Computed values

Compound, Symmetry, Functional, Result
TiTa2NbC4, P2/m, DFT (r2SCAN), unscreened Drude plasma energy 6.68 eV; smallest principal value of unscreened ħω_p 6.44 eV; energy of the lowest plasmon mode 23.13 eV; plasmonic figure of merit −ε′/ε″ at 633 nm 0.22; solar absorptivity of the opaque material 41 %; luminous transmittance of a 10 nm thick film 47 %
Sr2GaMoO6, P21/c, r2SCAN+U shifted to the HSE06 gap, calculated absorption onset relative to the band gap 0.37 eV; direct-transition absorption onset at α = 10 × 10⁴ cm⁻¹ 1.99 eV; direct absorption coefficient at 589 nm 22 per μm; ideal PCE at 0.5 μm absorber thickness (direct transitions only) 13.2 %